First-principles data

When InAl2P2As (space group I-4m2) (+3% biaxial strain in the (001) plane, other dimensions held) is calculated with revTPSS, the elastic strain energy is 19.52 meV/atom and the average in-plane stress (tensile positive) is 4.388 GPa.